DFT results

WC gives S replacing Te (S_Te) (site 1 of 3) in a sheet of WMoSeTe3 (site fraction 1/18) (remark: doubtful) an ionization potential of 5.1 eV. PBEsol predicts that the (100) surface of Cd2SeTe (Pmn21) (6.7 Å film) has an ionization potential of 5.4 eV. r²SCAN gives the (10-11) surface of AlP3 (R-3m) (10.2 Å thick layer) an ionization potential of 4.8 eV. HSE06 gives the (110) surface of LiGaO2 (I-42d) (6.3 Å film) an ionization potential of 7.3 eV. r²SCAN predicts that the (100) surface of AgZn2AlSe4 (I-42m) (14.4 Å thick layer) has an ionization potential of 6.0 eV. LDA predicts that the (010) surface of Li2TaO3 (C2/m) (13.2 Å film) has an ionization potential of 3.6 eV. r²SCAN gives the (11-20) surface of ZnAl4As4Se (R3m) (4.0 Å thick layer) an ionization potential of 5.9 eV. r2SCAN+D3(BJ) gives a sheet of Sb2S2Te (R-3m) (1 layer) an ionization potential of 6.0 eV.